Calculated properties

* reaction (Cp)* → CHCHCHCHCH* on Co/Si-terminated CoSi2(110): rev-vdW-DF2 C-C distance in the transition state (breaking bond) 2.19 Å, magnitude of the transition state's imaginary frequency (rigid slab) 224 cm-1, net Bader charge on the adsorbate in the transition state -1.66 e, zero-point correction to the forward barrier -0.09 eV